compound, space group, case, functional, remark, result
RhIr4CuIn2B2, #127, -, r²SCAN, -, magnetic moment 0.00 Bohr magnetons per atom
Ti2Nb4O2N5, P-3m1, -, r²SCAN, -, maximum on-site magnetic moment 0.23 Bohr magnetons; magnetization 0.00 T; Fermi-level spin polarization magnitude 0.0 %; FM stabilisation energy against the most favourable competing order -2 meV per magnetic atom
TbNiBC, #129, -, r²SCAN, 4f moments left out, magnetic moment 0.00 Bohr magnetons per atom
Y3O4I, Cmcm, -, r²SCAN, -, cell volume per atom 17.9 Å³/atom
Pr-Pd-Ga compound Pr3Pd6Ga2, #229, compare: mixture, BEEF-vdW, -, energy of formation ΔEf at the BEEF-vdW level -0.785 eV atom⁻¹; BEEF-vdW ensemble spread in E_form 0.057 eV atom⁻¹; uncertainty in the energy above the competing-phase mixture 26 meV/atom; ensemble fraction with E < E(competing-phase mixture) 10 %
TlScO2, R-3m, -, r²SCAN, -, crystal density 8.01 g cm⁻³; decomposition energy (negative if stable) 106 meV/atom; cohesive energy per atom 5.50 eV atom⁻¹
ZrNF, #14, gap: HSE06, "the Bethe-Salpeter equation (on r²SCAN's bands, from HSE06's gap)", -, energy of the lowest optically active exciton (with Eg from HSE06) 3.34 eV
AlSb on GaInPSb (ε = +0%) with cation-first stacking, -, -, VASP (LAK), positive if it keeps its carrier in the second material, valence-band lineup -0.00234 eV; CBM offset 0.760 eV